Calculated properties

compound	symmetry	case	theory	remark	result	expt.
Y2PCl3	P4/mmm	sulfur-for-phosphorus substitution (S_{P}), site fraction 1/4	DFT (r2SCAN)	-	density of states within about 0.4 eV of the Fermi level 0.101 states/eV per atom	-
ordered Cs0.5Rb0.5I	R-3m	-	revPBE	-	hole mass (harmonic mean over directions) 1.346 m_e	-
Ag5Pb2O6	P-31m	-	DFT (PBEsol)	-	density of states within about 0.4 eV of the Fermi level 0.115 states/eV per atom	-
B20 AlPt	P213	neutral boron at an interstitial site (B_{i}), supercell of 32 atoms	DFT (r2SCAN)	-	density of states within about 0.4 eV of the Fermi level 0.178 states/eV per atom	-
wurtzite CdO (11-20)	-	t_film = 3.6 Å	CHGNet 0.3.0 (machine-learned potential)	-	surface energy 0.46 J/m²	CdO (Fm-3m): mean surface energy = 0.5 J/m² (rough surface enthalpy from heat of dissolution of powder, heat of solution calorimetry)
B1 LiCl	-	-	PET-MAD-S 1.6 (machine-learned potential)	-	longitudinal speed of sound in a polycrystal 5.600 km/s; transverse speed of sound in a polycrystal 3.308 km/s; elastic Debye temperature 426.3 K	longitudinal speed of sound = 5.26 km/s (NaCl structure, polycrystal, derived from elastic constants and density, VRH average), transverse speed of sound = 3.058 km/s (NaCl structure, polycrystal, derived from elastic constants and density, VRH average), Debye temperature = 422 K
ordered Ga3Al6P1.5As6.5Si	P31m	pair in the close arrangement	DFT (LDA)	doubtful	net spin moment of the cell 0.373 μB; largest spin moment on one atom 0.038 μB	-
ordered GaP0.8Sb0.1As0.1	Pm	-	MACE-MPA-0 (machine-learned potential)	-	bulk modulus 74 GPa	-
SnHfGeSiO8	Pmmm	-	hybrid DFT (HSE06)	doubtful: it includes the strain energy of another functional's geometry	energy of mixing from SnGe2SiO8 and SnHf2SiO8 in the Pmmm structure 62.45 meV/atom	-
CoFe4 (100)	C2/m	t_film = 10.5 Å	DFT (PBEsol)	doubtful	mean distance to the nearest neighbour 2.355 Å; distance between the film's outermost nuclei 9.526 Å; shortest distance between two atoms 2.311 Å	-
Sn3ZrHf2N8	C2/m	-	PW91	doubtful: the gap is so narrow that the bands may be crossed or inverted	calculated band gap 0.11 eV	-
β-Sn3N4 (0001)	-	t_film = 8.6 Å	PET-OMat-S (machine-learned potential)	-	surface energy 1.52 J/m²	-
VTiS4	P2/m	freestanding sheet, thickness 1 layer	LDA (VWN)	-	density of states within about 0.2 eV of the Fermi level 0.597 states/eV per atom	-
TiNbGe2	Cmmm	(010) surface, 4.7 Å film	DFT (PBEsol)	-	surface energy 1.15 J/m²	-
rutile MgF2	P42/mnm	neutral vacant fluorine site (Va_{F}), Mg-rich limit, 24-atom supercell	DFT (r2SCAN)	doubtful: it includes the strain energy of another functional's geometry	defect formation energy 1.55 eV	-
NbTiSi4 (110)	F222	t_film = 4.1 Å	PET-OMAD-S (machine-learned potential)	-	surface energy 2.28 J/m²	-
PbF4	I4/mmm	freestanding sheet, 2-layer	PBE+D3(BJ)	-	electron affinity 8.23 eV	-
Ga4InAlP3As3	P1	-	DFT (PBEsol)	-	mean electron mass 0.08 electron masses	-
fluorite CaF2	-	neutral vacant calcium site (Va_{Ca}), F-rich limit, 24-atom supercell	WC	-	defect formation energy 1.74 eV	-
CuPt-type In0.5Ga0.5P (11-20)	-	t_film = 8.0 Å	LAK	doubtful: it includes the strain energy of another functional's geometry	surface energy 0.73 J/m²	-
Al3Ba3SiGe2	R32	zinc-for-silicon substitution (Zn_{Si}), site fraction 1/4	DFT (PBE)	-	substitution energy 0.41 eV	-
Pt3SSe3Te2	P3m1	neutral vacant platinum site (Va_{Pt}) (next to 6 Se), 36 atoms per supercell, pure elements as reference	DFT (LDA)	doubtful: it includes the strain energy of another functional's geometry	defect formation energy 2.80 eV	-
NaCl (110)	-	t_film = 4.0 Å	PBE+D3(BJ)	doubtful: it includes the strain energy of another functional's geometry	surface energy 0.42 J/m²	NaCl (Fm-3m): surface energy = 0.3 J/m² (experimental)
Mo	Im-3m	(311) surface, 6.6 Å film	DFT (PBEsol)	-	work function 3.98 eV	Mo (bcc, Im-3m): work function = 4.3 eV (polycrystal)
PtZrSn2S8	-	freestanding sheet	PET-OMat-S (machine-learned potential)	-	energy of mixing from SnPtS4 and SnZrS4 as such sheets 29.69 meV/atom	-
rhombohedral perovskite GaLaO3	-	-	MACE-MPA-0+D3(BJ) (machine-learned potential)	-	energy of formation -2.95 eV per atom	-
FePtNi6	Fm-3m	Cu substituting for Fe, 1 in 4	DFT (r2SCAN)	doubtful: it includes the strain energy of another functional's geometry	substitution energy 0.39 eV	-
H2Cd2O2BrCl (11-20)	P3m1	t_film = 7.4 Å	hybrid DFT (HSE06)	-	calculated band gap 4.22 eV	-
orthorhombic Sb2Se3	Pnma	freestanding sheet, 2-layer	PBEsol+D3	-	hole mass (harmonic mean over directions) 0.589 m_e	-
ordered Sr0.5Ca0.5RuO3	I-42m	-	DFT (PBEsol)	-	energy of formation -1.90 eV per atom	-
SnSi5	I-4m2	-	DFT (PBEsol)	-	volume 22.2 Å³ per atom	-
NbC	Immm	-	DFT (PBEsol)	-	lattice constant a 3.145 Å; lattice constant b 3.147 Å; lattice constant c 4.444 Å; density 7.922 g/cm³; mean distance to the nearest neighbour 2.222 Å; mean distance from Nb to its 6 nearest neighbours 2.224 Å	NbC (cubic, Fm-3m): density = 7.82 g/cm³ (298 K)